α-cristobalite SiO2(101) with a surface F concentration of 4.9 × 10¹⁴ atoms/cm², etch step (*O)2SiF2 + CF3(g) → (*O)SiF2(CF3) + *O• (CF3• breaking the Si-O back bond, from the Si side; once the site has reacted with 1 HF), simulation cell of 1.63 nm² by transition-state theory on r2SCAN+rVV10 (remark: this method missed its lab check on barriers; a lower path may exist; semilocal DFT tends to lower or remove radicals' barriers) -> decadic logarithm of the barrier-crossing frequency per vacant site in s⁻¹ from the gas at 1 Torr and 25 °C -39.6, decadic logarithm of the barrier-crossing frequency per vacant site in s⁻¹ from the gas at 1 Torr and 250 °C -21.8, decadic logarithm of the barrier-crossing frequency per vacant site in s⁻¹ from the gas at 1 Torr and 600 °C -12.1, common logarithm of the rate coefficient in s⁻¹ for crossing the barrier from the adsorbed state at 25 °C -32.1, common logarithm of the rate coefficient in s⁻¹ for crossing the barrier from the adsorbed state at 250 °C -13.3